DFT results

Calculations on a complex of Sb substituting for Ge and a Ge vacancy in argutite (GeO2) (charge -2, spin 1/2, about C1 symmetry, nucleus: Ge with 6 O at 1.85 to 1.91 Å, 1.91 Å from the atom with the most spin) with PBEsol on HSE06 geometries yield a nuclear quadrupole coupling constant C_Q of ⁷³Ge of 10.6 MHz and a Voronoi spin population of the atom of -0.006 electrons. Calculations on Ge on Si's site next to Ge on Si's site in β-Si3N4 (space group P63/m) (charge -1, spin 1/2, about C1 symmetry, nucleus: Ge with 4 N at 1.87 to 1.93 Å, part of the defect and with the most spin) with DD-PBE0 on HSE06 geometries (remark: this charge is never the stable one; the sign means little, as η is near 1) yield a nuclear quadrupole coupling constant C_Q of ⁷³Ge of 25.3 MHz. With PBEsol on HSE06 geometries, we obtain for a complex of B substituting for Al and Ge substituting for Al in AlN (charge 0, spin 1/2, about C1 symmetry, nucleus: Ge with 4 N at 1.95 to 2.08 Å, part of the defect and with the most spin) (remark: this charge is never the stable one) a nuclear quadrupole coupling constant C_Q of ⁷³Ge of 17.3 MHz and a Voronoi spin population of the atom of 0.261 electrons. Calculations on a complex of Ge substituting for Al and Y substituting for Al in α-Al2O3 (charge 0, spin 1/2, about C3 symmetry, nucleus: Ge with 6 O at 1.98 to 2.12 Å, part of the defect and with the most spin) with DD-PBE0 on HSE06 geometries (remark: this charge is never the stable one) yield a nuclear quadrupole coupling constant C_Q of ⁷³Ge of -9.98 MHz and a Voronoi spin population of the atom of 0.395 electrons. Calculations on a complex of Ge substituting for La and Si substituting for La in hexagonal La2O3 (charge +1, spin 1/2, about C1 symmetry, nucleus: Ge with 3 O at 1.80 to 1.87 Å, part of the defect and with the most spin) with DD-PBE0 on HSE06 geometries (remark: this charge is never the stable one) yield a nuclear quadrupole coupling constant C_Q of ⁷³Ge of -27.4 MHz and a Voronoi spin population of the atom of 0.490 electrons.